| Compound | Symmetry | System | Method | E_form (EF at midgap) [eV] |
|---|---|---|---|---|
| In2TeSe2 | I41md | F_Se, in the growth that favours it most | r2SCAN+rVV10 with HSE06 band edges | 1.07 |